Crystal	Case	Theory	Remark	Transition-state energy relative to the separately adsorbed reactants [eV]
step RhCl3* + H* → RhCl2* + HCl* on Rh(111) with a preadsorbed H coverage of 11.9 nm⁻²	lateral cell area: 1.01 nm²	RPBE//rev-vdW-DF2	the barrier may be too high, as the path starts above the reactants' lowest state; the barrier may be too low, as DFT didn't follow the whole path; DFT didn't follow the whole path	1.44
reaction Ir(CH2CHCHCH2)(Cp)* + O* → Ir(cyclo[CCHCHCHCH])(CH2CHCHCH2)* + OH* on Ir(211) precovered with 7.7 O per nm²	lateral cell area: 1.82 nm²	optB88-vdW//rev-vdW-DF2	the same calculation in rev-vdW-DF2 missed its lab check on clean surfaces' barriers	0.99